Computed values

We ran r2SCAN+rVV10 on the etch step (*O)3SiF + H2O(g) → (*O)2SiF(OH) + *OH (H2O breaking the Si-O back bond) on a-SiO2 with 4.1 OH/nm² (initial Si site coordination: 1 F at 1.58 Å + 3 O at 1.60/1.61/1.64 Å, A_cell = 1.45 nm²) (remark: one patch of a glass that a learned potential made; one site of one small amorphous model; the reference surface relaxed to a lower form; the surface is metastable, as it has a lower form) and found that its d(Si–O) of the new bond in the product is 1.62 Å and its d(O–H) of the new bond in the product is 0.98 Å.